Compound, Case, Theory, Remark, Mole fraction (at the temperature where the vapor pressure is 1 Torr)
gaseous CdC14H28N2S4 in the saturated vapor over solid Cd2(C7H14NS2)4 (C7H14NS2 has SMILES CC(C)N(C(=S)[S-])C(C)C), "molecular solid, space group: P21/c, formula units per primitive cell: 2", r²SCAN-D4//rev-vdW-DF2, "the same calculation in rev-vdW-DF2 missed its lab check on differences between like compounds; melting and decomposition are ignored; this method overstates metal-organics' vapor pressures, on average over tenfold", 1